Simulation summary

According to GGA-PBEsol, the neutral Mg_Ta defect in Mg₂MoO₆Ta [#146] (supercell size: 40 atoms, reference: pure elements) (remark: not the ground state; doubtful) has a defect formation energy of -0.23 eV.
At the DFT-LDA level, the neutral I_Ge defect in BrGeI [#156] (supercell size: 27 atoms, reference: pure elements) (remark: doubtful: it includes the strain energy of another functional's geometry) shows a defect formation energy of 1.57 eV.
At the MACE-MPA-0 (machine-learned potential) level, the neutral Beᵢ defect in wurtzite BeTe [#186] (supercell of 48 atoms, under beryllium-rich conditions) shows a defect formation energy of 2.29 eV.
At the r²SCAN level, the neutral V_O defect (site 2 of 6) in HfO₈Zr₃ [#38] (supercell size: 24 atoms, reference: pure elements) shows a defect formation energy of 6.38 eV.
According to SCAN, the neutral Se_Bi defect (site 3 of 3) in nevskite (BiSe) (supercell of 36 atoms, under bismuth-rich conditions) (remark: doubtful: it includes the strain energy of another functional's geometry) has a defect formation energy of 2.10 eV.
According to PET-OMAD-S (machine-learned potential), the neutral V_Mo defect (site 1 of 2) in Mo₂Nb₂Se₅Te₃ [#6] (supercell size: 24 atoms, reference: pure elements) (remark: doubtful: it includes the strain energy of another functional's geometry) has a defect formation energy of 3.52 eV.
According to r²SCAN, the neutral Mgᵢ defect in Bi₂Mg₂Sr [#164] (supercell size: 30 atoms, reference: pure elements) has a defect formation energy of 1.76 eV.
At the PBE+D4 level, the neutral V_O defect in N₂OSi₂ [#36] (supercell size: 30 atoms, reference: pure elements) (remark: doubtful: it includes the strain energy of another functional's geometry) shows a defect formation energy of 5.36 eV.
According to GGA-PBEsol, the neutral V_O defect (site 4 of 4) in K₆O₇Si₂ [#14] (supercell size: 30 atoms, reference: pure elements) (remark: doubtful: it includes the strain energy of another functional's geometry) has a defect formation energy of 5.94 eV.
According to r²SCAN, the neutral V_Te defect (next to 3 Ge and 3 Sb) in a sheet of GeSb₂Te₄ (supercell size: 28 atoms, reference: pure elements) (remark: doubtful: it includes the strain energy of another functional's geometry) has a defect formation energy of 1.65 eV.
At the GGA-PBEsol level, the neutral V_Al defect (site 1 of 2) in Al₂B₃N₅ [#160] (supercell size: 40 atoms, reference: pure elements) (remark: doubtful) shows a defect formation energy of 7.30 eV.
According to r²SCAN, a neutral Hg-on-Se antisite (next to 4 Hg) in Cd3Hg2S3Se2 [R3m] (40-atom cell, from the pure elements) has a defect formation energy of 2.01 eV.
At the GGA-PBE level, a neutral Ni-on-Al antisite in NiAl [R-3m] (32-atom cell, Ni-rich) shows a defect formation energy of -0.46 eV.
According to PET-MAD-S 1.6 (machine-learned potential), a neutral N vacancy in TiZrCN [P4/mmm] (32-atom cell, from the pure elements) has a defect formation energy of 3.06 eV.
According to rVV10, a neutral Te vacancy (site 4 of 4) in Mo3ReTe8 [Pmm2] (24-atom cell, from the pure elements) has a defect formation energy of 2.62 eV.
According to GGA-PBE, the neutral Laᵢ defect in B₆La [#221] (supercell of 28 atoms, under lanthanum-rich conditions) has a defect formation energy of 10.02 eV.
At the SevenNet-l3i5 (machine-learned potential) level, the neutral V_S defect in S₃Sn₂Te [#166] (supercell size: 24 atoms, reference: pure elements) shows a defect formation energy of 0.48 eV.
According to WC, a neutral Sn vacancy in SnSi2Ge3 [P3m1] (24-atom cell, from the pure elements) (remark: doubtful: it includes the strain energy of another functional's geometry) has a defect formation energy of 1.97 eV.
At the RPBE level, the neutral Mg_Zn defect in MgO₂Zn [#115] (supercell size: 64 atoms, reference: pure elements) (remark: doubtful: it includes the strain energy of another functional's geometry) shows a defect formation energy of -2.09 eV.
According to GGA-PBE, the neutral Se_Te defect in Pb₄Se₃Te [#166] (supercell size: 32 atoms, reference: pure elements) has a defect formation energy of -0.28 eV.
According to PET-OMAD-S (machine-learned potential), the neutral V_Si defect (site 3 of 4) in Si₄TaTi [#38] (supercell size: 30 atoms, reference: pure elements) has a defect formation energy of 1.06 eV.
According to MACE-MPA-0 (machine-learned potential), the neutral Si_Ge defect in GeMg₂O₆Si [#146] (supercell size: 40 atoms, reference: pure elements) has a defect formation energy of -2.77 eV.
At the GGA-PBE level, a neutral Co vacancy in CoNiSi4 [P4/mmm] (24-atom cell, from the pure elements) (remark: doubtful: it includes the strain energy of another functional's geometry) shows a defect formation energy of 2.74 eV.
At the GGA-PBE level, the neutral V_Zn defect (site 2 of 3) in CdO₆Zn₅ [#25] (supercell size: 24 atoms, reference: pure elements) shows a defect formation energy of 5.30 eV.